Q: What does a mean-field microkinetic model on rev-vdW-DF2 (worse than guessing on published processes) give for the Rh(EtCp)(chd)/HCHO thermal ALD process for Rh on Rh(111) (doses: 10 Pa for 2 s then 100 Pa for 10 s, with 5 s purges, chd: 1,3-cyclohexadiene) (remark: this model missed its lab check; the model has no sink for the precursor's carbon, so any that stays limits growth; no growth of Rh, with solid C favoured; that may be false, as this functional puts deposition too far uphill)?
A: The net Rh growth per cycle (100 °C) is 0.00 atoms/nm², the net Rh growth per cycle (200 °C) is 0.0099 atoms/nm², the net Rh growth per cycle (300 °C) is 0.00 atoms/nm² and the net Rh growth per cycle (400 °C) is 0.010 atoms/nm².